DFT results

Task: estimate the r2SCAN+rVV10//rev-vdW-DF2 result for adsorbed BHCl2 on Ru(0001) (remark: the same calculation in rev-vdW-DF2 missed its lab check on binding energies).
Answer: harmonic free energy of adsorption at 10 Pa (200 °C) -1.27 eV, harmonic free energy of adsorption at 10 Pa (300 °C) -1.01 eV and harmonic free energy of adsorption at 10 Pa (400 °C) -0.76 eV

Task: estimate the HSE06 on r2SCAN geometries result for an O atom (bonded to 2 In and 2 Zn; 3.94 Å from the defect) at an O vacancy (charge +2; the missing O was bonded to 1 In, 1 Ga and 1 Zn; nearest metals Ga at 2.1 Å, In at 2.4 Å, Zn at 2.4 Å, Zn at 2.8 Å and In at 3.2 Å) in amorphous InGaZnO4 with a low mass density of 5.24 g cm⁻³ (remark: such values missed their lab check; a learned potential made the glass; the sign means little, as η is near 1).
Answer: quadrupole coupling C_Q of ¹⁷O 2.61 MHz

Task: estimate the r2SCAN+rVV10 on rescaled rev-vdW-DF2 geometries result for one P atom filling a monovacancy 3.0 Å beneath the Mo(100) surface (remark: the same calculation in rev-vdW-DF2 missed its lab check on pure metals).
Answer: substitution energy (P taken from gaseous PH3 minus 3/2 H2, Mo returned to solid Mo) -0.17 eV and segregation energy (from the like site 4.6 Å deep, negative if this site is favored) -0.51 eV

Task: estimate the optB88-vdW//rev-vdW-DF2 result for the reaction Ru(Me-amd)2(CO)2* → Ru(Me-amd)2(CO)* + CO* on Ru/Si-terminated CsCl-type RuSi(110) (Me-amd: N,N'-dimethylacetamidinate) (remark: this method puts whole depositions too far uphill).
Answer: reaction energy (each species adsorbed separately) -2.66 eV

Task: estimate the transition-state theory on HSE06-D3(BJ)//r2SCAN+rVV10 result for the reaction C6H15Si* + H2 → C6H16Si + H* at a full inhibitor layer of butyl(dimethylamino)dimethylsilane (bound by SiMe2(nBu)(NMe2) + H* → SiC6H15* + C2H7N; 0.7 per nm²) on model SiOCH: methylated a-SiO2, 2.8 Si-CH3 nm⁻², 1.4 OH nm⁻² (1.45 nm² surface unit cell, gas-phase pressure of 10 Pa) (remark: r2SCAN+rVV10 missed its lab check on layers' densities and losses; one patch of a glass that a learned potential made; the slab may have a lower form).
Answer: Arrhenius activation energy of the reaction from the adsorbed state (250 °C) 2.58 eV, log10 of the rate constant of the reaction from the adsorbed state in s⁻¹ (250 °C) -16.7, log10 of the reverse rate constant in s⁻¹ (250 °C) -2.3, Arrhenius activation energy of desorption of the gaseous product (250 °C) 0.59 eV, log10 of the rate constant of desorption of the gaseous product in s⁻¹ (250 °C) 11.9 and log10 of the reaction probability per collision (250 °C) -27.7

Q: What does ωB97M-V//r2SCAN+rVV10 give for the reaction SiMe3(NEt2) → SiMe3* + NEt2* (SiMe3(NEt2) = (diethylamino)trimethylsilane) on a-HfO2 (6.7 OH/nm²) (1.19 nm² periodic slab model) (remark: r2SCAN+rVV10 missed its lab check on barriers; one patch of a glass that a learned potential made)?
A: The activation barrier (from the adsorbed state) is 1.52 eV and the transition-state energy (relative to the separated reactants) is 0.37 eV.

Q: What does r2SCAN+rVV10 give for an unsupported (001) nanosheet of 7 cation layers taken from the Pbcn polymorph of TiO2 (isostructural with α-PbO2) (orientation given in the axes of a 4.5 × 5.5 × 4.9 Å cell, both faces clean) (remark: not checked against measurements)?
A: The mean bond length of O bound to 2 cations (at the surface) is 1.84 Å, the mean Bader charge of O bound to 2 cations (at the surface) is -1.09 e, the mean bond length of O bound to 3 cations (at the surface) is 2.02 Å and the mean Bader charge of O bound to 3 cations (at the surface) is -1.22 e.

Task: estimate the RPBE//rev-vdW-DF2 result for the reaction Al(CH3)ClF* → Al(CH3)Cl* + F* on Al-terminated RuAl(100) (remark: this method puts whole depositions too far uphill).
Answer: reaction energy (each species adsorbed separately) 0.59 eV